Q: What does r2SCAN+rVV10 give for triclinic CsTa8Te12 in P-1?
A: The surface energy of the lowest termination of the easiest face is 0.17 J/m².

Q: What does r2SCAN+rVV10 give for cubic CaZr3N4 in Pm-3m?
A: The surface energy of the lowest termination of the easiest face is 1.38 J/m² and the work function of the lowest termination of the easiest face is 1.73 eV.

Task: estimate the DFT (r2SCAN) result for monoclinic BaSc8As4Se6 in P2_1/m.
Answer: surface energy of the lowest termination of the easiest face 0.55 J/m²

Q: What does DFT (r2SCAN) give for monoclinic Ac6AsS5 in C2/m?
A: The surface energy of the lowest termination of the easiest face is 0.65 J/m² and the work function of the lowest termination of the easiest face is 1.84 eV.

Q: What does DFT (r2SCAN) give for CsRh4GeSiAs in P4/nmm?
A: The surface energy of the lowest termination of the easiest face is 0.09 J/m² and the work function of the lowest termination of the easiest face is 2.00 eV.

Task: estimate the r2SCAN+rVV10 result for monoclinic Cs3Lu2Sc7Te12 in C2/m.
Answer: surface energy of the lowest termination of the easiest face 0.39 J/m²

Task: estimate the DFT (r2SCAN) result for trigonal Ba2Mg14Pt8Cu21 in P-3m1.
Answer: surface energy of the lowest termination of the easiest face 0.14 J/m² and work function of the lowest termination of the easiest face 1.87 eV

Q: What does DFT (r2SCAN) give for orthorhombic CsSc8ThGe2N6 in Pmmn?
A: The surface energy of the lowest termination of the easiest face is 0.02 J/m².

Q: What does DFT (r2SCAN) give for tetragonal NbAs in I4_1md?
A: The surface energy of the lowest termination of the easiest face is 1.65 J/m² and the work function of the lowest termination of the easiest face is 4.67 eV.

Q: What does DFT (r2SCAN) give for Sc5C2O3 in C2/m?
A: The surface energy of the lowest termination of the easiest face is 1.30 J/m² and the work function of the lowest termination of the easiest face is 2.19 eV.

Task: estimate the r2SCAN+rVV10 result for trigonal KLa7Pt2Rh2Te6 in P-3m1.
Answer: surface energy of the lowest termination of the easiest face 0.54 J/m²

Q: What does DFT (r2SCAN) give for orthorhombic CaHf2N3 in Immm?
A: The surface energy of the lowest termination of the easiest face is 1.02 J/m² and the work function of the lowest termination of the easiest face is 1.92 eV.